Simulation summary

At the DFT (PBEsol) level, the band of the antisymmetric Hf-O stretch of OH bonded to three Hf (mixed with the antisymmetric Hf-O stretch of OH bonded to two Hf; one mode per cell) at the reacting site after the step O-H* + HfCl4 → O-HfCl3* + HCl on hydroxyl-covered monoclinic HfO2(001) with 7.6 bridged OH groups per nm² (1.1 nm² cell) (remark: not checked against measurements; the product may have lower forms; less sure, as it couples to atoms that were held; rough, from few k-points) shows an infrared band strength per cell, summed over the two in-plane axes of 5.3 km/mol.
At the harmonic transition-state theory on optB88-vdW//rev-vdW-DF2 level, the reaction Al(CH3CH(CH2)CH3)3* → Al(CH3CH(CH2)CH3)2* + CH3CH(CH2)CH3* on Al-terminated θ-CuAl2(001) precovered with 5.5 I per nm² (1.83 nm² cell) (remark: the same calculation in rev-vdW-DF2 missed its lab check on clean surfaces' barriers; it may split as it lands; the surface itself rearranges; the layer rearranges into a higher form than its reference, and a lower one may exist; the search may have missed a lower arrangement of the layer; only an estimate, as no saddle converged; may be too fast, as any rise to the separated fragments isn't counted) shows a log10(k1/s⁻¹), forward step, T = 200 °C of 1.7, a log10(k1/s⁻¹), forward step, T = 300 °C of 3.4 and a log10(k1/s⁻¹), forward step, T = 400 °C of 4.6.
According to r²SCAN+rVV10, the etch step COF2(g) → COF (on 1 Al and 1 O) + F (on 1 Al), with the surface's Al-Al, Al-O and Al-O parted (COF2 breaking its C-F bond) on pristine (0001) facet of α-Al2O3 (1.37 nm² cell) (remark: not checked against measurements) has an E_ads of the reactant (negative if bound) of -0.96 eV and a product energy relative to the separated reactants of -2.83 eV.
At the r²SCAN+rVV10 on rev-vdW-DF2 geometries level, an ordered monolayer of the aminosilane C22H49NSi (O-H* + R-SiMe2(NMe2) → O-SiMe2R* + HNMe2, R = octadecyl) on Si(111), with one OH on each top Si atom (2.23 molecules per nm², 2 per cell) (remark: not checked against measurements) shows a reaction energy per molecule relative to the uncoated surface and gas-phase molecules (negative = favorable) of -2.03 eV.
According to HISS, H interstitial defect in the vicinity of the orthorhombic HfO2(100)/a-SiO2 interface (2.8 Å into the amorphous SiO2 from interface 2, bonded to 1 O at charge +1, bonded to 1 Hf + 1 Si at charge -1, Fermi level at the VBM of orthorhombic HfO2, against H2 molecules) (remark: one site in one model; not checked against measurements) has a defect formation energy E_f for q = 0 of 2.26 eV.
According to DFT (r2SCAN), an O atom (bonded to 1 Ga and 3 Zn; 3.51 Å from the defect) at an O vacancy (charge +2; the missing O was bonded to 1 Ga and 3 Zn; nearest metals Zn at 2.3 Å, Zn at 2.8 Å, Zn at 3.3 Å, Zn at 3.3 Å and Zn at 3.6 Å) in amorphous gallium zinc oxide with an atomic Ga:Zn ratio of 1:2 (remark: not checked against measurements; a learned potential made the glass; includes a lasting rearrangement of the glass; without the cell's charged background, about 0.2 eV higher per unit of positive charge; with the core hole its sign may differ) has an initial-state O 1s core-level shift (CLS) from the mean O binding energy in the defect-free film of 0.12 eV and an initial-state contribution to the O 1s binding energy shift, referenced to the same atom with no defect present of 0.07 eV.
At the transition-state theory on r²SCAN+rVV10 level, the reaction O-Co(EtCp)* + H2O → O-Co(OH)* + EtCpH (co-reactant's ligand exchange; following O-H* + Co(EtCp)2 → O-Co(EtCp)* + EtCpH; the grafted Co is bonded to one O and one OH of the surface) on α-cristobalite SiO2(101) with single silanols (one OH per surface Si) at 4.9 per nm² (1.63 nm² cell) (remark: this method missed its lab check on barriers; a spin crossing wasn't calculated; its electronic state is in doubt; the products lie above the transition state) shows a base-10 logarithm of the rate constant (s⁻¹) at 100 °C, with the adsorbed state as the initial state of 2.1, a base-10 logarithm of the rate constant (s⁻¹) at 200 °C, with the adsorbed state as the initial state of 4.5, a base-10 logarithm of the rate constant (s⁻¹) at 300 °C, with the adsorbed state as the initial state of 6.1 and a base-10 logarithm of the rate constant (s⁻¹) at 400 °C, with the adsorbed state as the initial state of 7.2.
According to DFT (r2SCAN), brittle cleavage parallel to the (010) crystallographic plane of gallium sesquioxide in C2/m (β-gallia-type structure, axes b < c < a, β = 104°, a cut that shares one atomic plane's atoms between the two sides, with Ga and O outermost on both sides) (remark: not checked against measurements; a lower structure may be missing; may depend on the slab's thickness; the clean faces are a reconstruction, which may need heat to form) has a relaxed cleavage energy (sum over both faces, 1×1 cell) of 3.16 J/m2.